{"compound": "Ti5Nb2Mo5", "space_group": "C2/m", "system": "(110) facet", "method": "r2SCAN", "surface energy [J/m2]": 2.5}
{"compound": "NbIrMoS7", "space_group": "C2/m", "system": "(201) facet", "method": "r²SCAN+D4", "surface energy [J/m2]": 0.3}
{"compound": "AgAlSnS4", "space_group": "I-4", "system": "(100) facet", "method": "r2SCAN", "remark": "perhaps lowered by a distortion", "surface energy [J/m2]": 0.5}
{"compound": "Sc5GeTe4", "space_group": "I4/m", "system": "(310) facet", "method": "PBEsol", "surface energy [J/m2]": 0.5}
{"compound": "La2Pd4Zn5", "space_group": "Fmmm", "system": "(133) facet", "method": "RPBE", "surface energy [J/m2]": 0.8}
{"compound": "PtAuAsS2", "space_group": "Cmc21", "system": "(130) facet", "method": "r2SCAN", "surface energy [J/m2]": 0.5}
{"compound": "RuCuBe2", "space_group": "P4/mmm", "system": "(311) facet", "method": "r2SCAN", "surface energy [J/m2]": 2.8}
{"compound": "La4YTe7", "space_group": "Cm", "system": "(20-3) facet", "method": "r²SCAN+rVV10", "surface energy [J/m2]": 0.6}